formula  case  functional  remark  result
reaction Mo(CH2CHCH2)Cp(CO)2* → Mo(CH2CCH2)Cp(CO)2* + H* on Mo(111)  -  rev-vdW-DF2  this method puts whole depositions too far uphill  reaction energy at infinite separation of the adsorbed species -0.47 eV
gaseous Zr(GeH3)(NMe2)3  name: tris(dimethylamido)(germyl)zirconium  ωB97M-V//ωB97X-D3(BJ)  -  ΔE_relax (cation, neutral geometry → cation geometry) -0.70 eV